First-principles data

When tetragonal YCuAuGe2 in I-4m2, #119 is calculated with DFT (r2SCAN), the intraband plasma frequency is 4.57 eV, the RMS Fermi velocity is 8.58 ×10⁵ m/s, the ρ·λ is 20.8 ×10⁻¹⁶ Ω m², the lowest plasma frequency ω_p is 4.10 eV, the plasma frequency along the direction where it is highest is 4.79 eV and the ρλ product along the best axis is 20.1 ×10⁻¹⁶ Ω m². When triclinic Ba2Co2Ge2N in P-1, #2 is calculated with DFT (r2SCAN), the largest sphere-integrated spin magnetic moment is 0.87 μ_B.